Within r2SCAN+rVV10, the band of the bend of GeH bonded to three Si (2 modes per cell) at the reacting site after the step SiH4(g) → SiH3* + H* (at neighbouring atoms of two dimers in one row (bare Ge and bare Ge)) on clean Si(001)-(2×1) surface (cell area 2.4 nm²) (remark: the product may have lower forms) is found to have a harmonic vibrational frequency (intensity-weighted average) of 570 cm^-1 and a harmonic frequency with H replaced by D of 406 cm^-1.

A gain peak (mostly the free N-H stretch of hydrogen-bonded NH2 bonded to Hf and Si) in the infrared difference spectrum (after less before, reacting groups only, field normal to the surface, 20 cm-1 line width) of the step N-HfCl3* + NH3 → N-HfCl2(NH2)* + HCl (earlier: HfCl4 binds at N-H and loses Cl as HCl) on (0001) surface of β-Si3N4 bearing 6.0 NH2 and 6.0 NH per square nanometer (cell area 1.5 nm²) was studied in r2SCAN+rVV10 (remark: such values missed their lab check in r2SCAN+rVV10; the product may have lower forms), where its ν̃_harm equals 3449 cm^-1.

Antisite C on the Si sublattice complexed with B at the Si position in 4H-SiC (4H polytype, charge +1, C1 symmetry, local vibrational mode: the highest of 5 found about its light atoms, mainly a stretch of C-C) was studied in RPBE at r2SCAN's lattice (remark: the structure may be metastable in r2SCAN; the structure changed as it relaxed; further local modes may be missing), where its ν_harm equals 1005 cm^-1.

The band of the Si-O stretch of OH bonded to Si (mixed with the motion of the slab's own bonds; the higher in wavenumber of 2 such; one mode per cell) at the reacting site before the step O-H* + SiH2I2 → O-SiH2I* + HI on a-SiO2 surface at a coverage of 4.1 OH/nm² (cell area 1.5 nm²) was studied in r2SCAN+rVV10 (remark: such values missed their lab check in r2SCAN+rVV10; one small patch, and a learned potential made the glass), where its ν̃_harm equals 964 cm^-1 and its harmonic frequency with H replaced by D equals 944 cm^-1.

Within RPBE at r2SCAN's lattice, P at the Hf position in monoclinic HfO2 (space group #14) (charge +1, C1 symmetry, local vibrational mode: the 2nd highest of 4) (remark: its lab check passed, but had no case like this) is found to have a ν_harm of 979 cm^-1.

Within PBEsol, the band of the O-H stretch of OH bonded to three Al (7 modes per cell) on OH-terminated α-Al2O3(0001) with 5.1 terminal OH nm⁻² and 5.1 bridging OH nm⁻² (cell area 1.4 nm²) (remark: such values missed their lab check in r2SCAN+rVV10) is found to have a harmonic vibrational frequency (intensity-weighted average) of 3502 cm^-1.